individual Ge atom on an uncovered GaAs(110) substrate
functional: r2SCAN+rVV10
remark: not checked against measurements
adsorption energy relative to the free atom (negative = bound): -2.674 eV

OH-terminated α-cristobalite SiO2(101) with 4.9 single Si-OH groups per nm², band of the torsion of OH bonded to Hf (one mode per cell) at the reacting site after the step Hf-O-H* + TiCl4 → Hf-O-TiCl3* + HCl (earlier: HfCl4 binds at O-H and loses Cl as HCl, then H2O replaces the grafted group's Cl with OH, releasing HCl (three times)), 1.6 nm² supercell
functional: DFT-PBEsol
remark: such values missed their lab check in r2SCAN+rVV10; the product may have lower forms; less sure, as it couples to atoms that were held
ν̃_harm: 327 cm^-1

unmodified aluminum (111), ordered monolayer of the sulfonic acid C18H38O3S (R-SO3H → RSO3* + ½ H2, R = octadecyl), areal density 4.15 nm⁻², 2-molecule supercell
functional: r2SCAN+rVV10 on rev-vdW-DF2 geometries
remark: this kind of calculation missed its lab check; such changes were mostly too negative; a thicker slab binds a little more weakly
work function change upon coating: -1.15 eV

a-InZnO (In:Zn = 1:3), O atom (bonded to 2 In and 2 Zn; to 2 In and 1 Zn without the defect; 3.65 Å from the defect) at interstitial H (charge +1; as a hydroxyl; nearest metals Zn at 2.3 Å, Zn at 2.5 Å, In at 2.8 Å, In at 2.8 Å and In at 3.0 Å)
functional: LAK on r2SCAN geometries
remark: such values missed their lab check; a learned potential made the glass; includes a lasting rearrangement of the glass
¹⁷O quadrupolar coupling constant C_Q: 3.28 MHz

bare Cu(110), ordered monolayer of the thiol C8H18S (R-SH → RS* + ½ H2, R = octyl), 4.46 molecules per nm², 2 per cell
functional: rev-vdW-DF2
remark: without the metal adatoms that real thiolates bind
number of gauche defects in the chains: 0 per cell
mean number of adsorbate–substrate bonds: 2 per molecule
mean S_ads–Cu_surf bond length: 2.27 Å

gas-phase ligand exchange between ScH2Br and BH3 to form ScH3 and BH2Br
functional: ωB97X-D3(BJ)
bond length r(Sc–Br) (reactant 1, reacting bond): 2.44 Å
Mayer bond order of the first reactant's reacting scandium–bromine bond: 1.01
Sc Hirshfeld charge (first reactant): 0.69 e
internuclear distance of the reacting B–H bond in the second reactant: 1.20 Å
B–H Mayer bond order in the second reactant (reacting bond): 0.98
q(B) (Hirshfeld, second reactant): 0.18 e

single iridium adatom at the B-type step edge, with its triangular microfacet, on silver (111)
functional: DFT-PBEsol
remark: the adatom is metastable, as it's lower once it enters or rearranges the surface; functionals disagree on its spin
energy change on moving from the terrace to the foot of the step: -1.140 eV

isolated Br atom on free-standing graphene containing a 21.8° tilt GB composed of five- and seven-membered rings, in the landing configuration
functional: HSE06-D3(BJ) on r2SCAN+rVV10 geometries
remark: the spin state depends on the k-mesh
net magnetic moment: 1 μB